Formula	Case	Method	Remark	Quadrupole coupling C_Q of ¹⁷O [MHz]
amorphous InGaZnO4 of low density (5.24 g/cm³)	O atom (bonded to 1 Ga and 2 Zn at 1.80 to 1.92 Å), defect-free, quenched sample 8	r2SCAN with semicore states	such values missed their lab check; a learned potential made the glass	-4.32